[r2SCAN+rVV10] clean (0001) facet of Ru, reaction [C6H15O3Si]* + HfCp(NMe2)3 → NMe2* + [C6H15O3Si]Hf(C5H5)(NMe2)2* (HfCp(NMe2)3 = (cyclopentadienyl)tris(dimethylamido)hafnium) at a full inhibitor layer of trimethoxy(propyl)silane (bound by Si(nPr)(OMe)3 → SiC6H15O3* + ½ H2; 1.9 per nm²), supercell area of 1.57 nm² (remark: an unconfirmed saddle): Bader charge of the reacting Ru atom at the transition state = 0.16 e, Bader charge of the reacting O atom at the transition state = -1.41 e, Bader charge of the reacting Hf atom at the transition state = 2.35 e, Bader charge of the reacting N atom at the transition state = -1.08 e